Formula, Symmetry, System, Method, Remark, Result
TiRuFeGe, F-43m, -, PBEsol, doubtful: the gap is so narrow that the bands may be crossed or inverted, computed smallest direct gap 0.129 eV
Ga₅Al₃P₂As₆, Pm, "neutral v_P center (next to 2 Al and 2 Ga), 32 atoms/cell", HSE06, doubtful, net spin moment of the cell 0.000 μB; largest spin moment on one atom 0.000 μB